Computed values

single HfSe2 sheet on a polar monolayer Ga2Se3 substrate of the α-In2Se3 structure type, 1×1 HfSe2 on the octahedral side of a 1×1 polar layer, the latter strained to match with its dipole pointing away from the interface | optB86b-vdW (remark: not checked against measurements) | electrostatic potential jump across the slab, top minus bottom vacuum: -1.130 V